Simulation summary

* TaIr2Cu (I4/mmm), +0.8% biaxial strain in the (001) plane: PET-MAD-S 1.6 (machine-learned potential) (remark: without LO-TO splitting) highest Γ-point phonon frequency 185 cm^-1
* Cd3Zn4Se7 (R3m), -1% biaxial strain in the (0001) plane: HSE06 volume per atom 25.3 Å3/atom